{"compound": "Cu8Co", "space_group": "I4/mmm", "method": "r2SCAN", "lowest Γ-point phonon frequency excluding acoustic modes (imaginary reported as negative) [1/cm]": 141.3}
{"compound": "In3GaS3Se3", "space_group": "No. 146", "method": "PBEsol", "lowest Γ-point phonon frequency excluding acoustic modes (imaginary reported as negative) [1/cm]": 49.25}
{"compound": "AuSnBi", "space_group": "No. 156", "method": "r2SCAN", "lowest Γ-point phonon frequency excluding acoustic modes (imaginary reported as negative) [1/cm]": 73.90}
{"compound": "Cd2Zn3SSe4", "space_group": "No. 160", "system": "-4.5% biaxial strain in the (11-20) plane, other dimensions held", "method": "PBEsol", "lowest Γ-point phonon frequency excluding acoustic modes (imaginary reported as negative) [1/cm]": 18.53}